r2SCAN+U predicts that Li2Cr2PaO7 (Cm) has an energy of formation of -2.68 eV per atom.

r2SCAN+rVV10 predicts that C₁₂H₃₆Br₈N₆O₂Pd₃ (P1̄) has a field gradient Vzz (O) of -14.1 ×10²¹ V/m², a field gradient's asymmetry (O) of 0.81, a quadrupole coupling size (O) of 8.72 MHz and a highest NQR line (O) of 2.38 MHz.